First-principles data

- Sc6Ga2O (scandium gallium oxide) [Fm-3m, cubic], neutral scandium-on-gallium antisite, simulation box of 36 atoms: HSE06 hybrid DFT density of states N(E) averaged over approximately E_F ± 0.4 eV 0.734 states/eV per atom
- Ta2Si (tantalum silicide) [I4/mcm, tetragonal], beryllium atom occupying a silicon lattice site, 1 of 8 replaced: HSE03 density of states N(E) averaged over approximately E_F ± 0.4 eV 0.455 states/eV per atom
- SrCu3Si2 (strontium copper silicide) [P63/mmc, hexagonal]: WC density of states N(E) averaged over approximately E_F ± 0.4 eV 0.371 states/eV per atom
- Zr2Nb2C3 (zirconium niobium carbide) [R-3m, rhombohedral], neutral niobium-on-zirconium antisite, simulation box of 28 atoms: DFT-LDA density of states N(E) averaged over approximately E_F ± 0.4 eV 0.532 states/eV per atom
- Mn4Co5Ni intermetallic [P4/mmm, tetragonal]: BEEF-vdW density of states N(E) averaged over approximately E_F ± 0.4 eV 1.152 states/eV per atom, spin polarisation near the Fermi level 17.72 %, maximum local spin moment 2.798 μB
- BaCu3O4 (barium copper oxide) [Cmmm, orthorhombic], bismuth atom occupying a copper lattice site (site 1 of 2), 16.7% Bi doping: vdW-DF-C09 density of states N(E) averaged over approximately E_F ± 0.4 eV 0.369 states/eV per atom, spin polarisation near the Fermi level -0.80 %, net spin magnetic moment per cell 0.130 μB, maximum local spin moment 0.022 μB
- C3 Hf2 N4 Zr5 [Cm, monoclinic]: OFR2 density of states N(E) averaged over approximately E_F ± 0.4 eV 0.233 states/eV per atom
- Fe3Ni20B6 [Fm-3m], neutral Ni vacancy (3-fold site), 29-atom cell: r2SCAN meta-GGA density of states N(E) averaged over approximately E_F ± 0.4 eV 0.709 states/eV per atom, spin polarisation near the Fermi level -36.35 %, net spin magnetic moment per cell 14.27 μB, maximum local spin moment 3.489 μB
- Ca3HfPd4 intermetallic [P4/mmm, tetragonal], neutral carbon in an interstitial position, simulation box of 32 atoms: HSE12 density of states N(E) averaged over approximately E_F ± 0.4 eV 0.349 states/eV per atom
- La3Rh7Au2 intermetallic [C2/m, monoclinic], neutral rhodium vacancy (7-fold site), simulation box of 36 atoms: r2SCAN+D3(BJ) density of states N(E) averaged over approximately E_F ± 0.4 eV 0.671 states/eV per atom
- Mo4MgAl19 intermetallic [C2, monoclinic], distant pair: r2SCAN+SOC density of states N(E) averaged over approximately E_F ± 0.4 eV 0.212 states/eV per atom
- Mn5PtNi6 intermetallic [Pmmm, orthorhombic], neutral nickel vacancy (next to 6 Mn, 4 Ni and 2 Pt), simulation box of 24 atoms: DFT (PBEsol) density of states N(E) averaged over approximately E_F ± 0.4 eV 1.010 states/eV per atom, spin polarisation near the Fermi level 19.25 %, net spin magnetic moment per cell 41.96 μB, maximum local spin moment 3.491 μB
- PtPd3 [I4/mmm], neutral Pd vacancy (site 1 of 2), 32-atom cell: HSE06 hybrid DFT density of states N(E) averaged over approximately E_F ± 0.4 eV 1.189 states/eV per atom
- LuMn2C2 (lutetium manganese carbide) [Fddd, orthorhombic]: SG4 density of states N(E) averaged over approximately E_F ± 0.4 eV 0.729 states/eV per atom
- YMnPt6 [P4/mmm], neutral Mn vacancy, 32-atom cell: r2SCAN meta-GGA density of states N(E) averaged over approximately E_F ± 0.4 eV 0.727 states/eV per atom, spin polarisation near the Fermi level 4.99 %, net spin magnetic moment per cell 13.62 μB, maximum local spin moment 4.094 μB
- AgSn4 intermetallic [Ccce, orthorhombic]: SOGGA (remark: doubtful: it relaxed to a cell whose proportions differ from the given one's by over 8%) density of states N(E) averaged over approximately E_F ± 0.4 eV 0.430 states/eV per atom